First-principles data

Compound & Space group & Method & Remark & Formation energy [eV per atom] \\
\hline
orthorhombic Y$_2$Rh$_4$AlGa$_3$ & Amm2, no. 38 & optB86b-vdW & doubtful: it includes the strain energy of another functional's geometry & -0.8 \\
trigonal La$_3$In$_2$Ga & P-3m1, no. 164 & DFT-LDA & doubtful: it includes the strain energy of another functional's geometry & -0.5 \\